First-principles data

formula, space group, system, method, cell parameter a [Å], c [Å], ρ [g cm⁻³], mean NN distance [Å], minimum first-shell distance around Mg [Å], distance from Mg to its farthest first-shell neighbor [Å], measured
akimotoite (MgSiO3), R-3, +1.5% uniaxial strain along [1-100], r²SCAN, 4.778, 13.54, 3.775, 1.812, 1.991, 2.196, "unstrained MgSiO3 (ilmenite structure, R-3): density = 3.795 g/cm³ (298 K); unstrained MgSiO3 (ilmenite type, R-3): a = 4.728, c = 13.559 Å"